DFT results

Calculations on a Ga atom (bonded to 4 O and 1 H; to 4 O without the defect; 2.03 Å from the defect) at interstitial H (charge -1; as H on metal; nearest metals Ga at 1.6 Å, Ga at 2.0 Å, In at 2.6 Å, Zn at 3.5 Å and Zn at 3.5 Å) in amorphous InGaZnO4 (cooled at 270 K/ps) with r²SCAN (remark: not checked against measurements; a learned potential made the glass; usually not the lowest form at this charge; without the cell's charged background, about 0.2 eV higher per unit of positive charge; with the core hole its sign may differ) yield an initial-state Ga 1s core-level binding energy shift relative to the Ga average in the defect-free film of 0.12 eV and an initial-state contribution to the Ga 1s binding energy shift, referenced to the same atom with no defect present of -0.03 eV.